diamond cubic silicon (Fd-3m, cubic), (111)-oriented surface, d_slab = 18.9 Å, hydrogen termination by r2SCAN => ionization energy 4.88 eV
barium chloride, (001)-oriented film, ~9 Å thick, outermost Cl replaced by Br by PBEsol => calculated minimum direct band gap 5.076 eV
MgCd₄S₄Te (I-4m2, tetragonal) by PBE => G_Hill 16.47 GPa, Young's modulus (Voigt–Reuss–Hill average) 44.48 GPa, elastic tensor component C11 79.14 GPa, elastic tensor component C12 29.55 GPa, elastic tensor component C13 42.85 GPa
RuNiGeSi (P2₁, monoclinic), (001)-oriented surface, t_film = 4.7 Å by PBEsol => surface energy per unit area 1.86 J m⁻²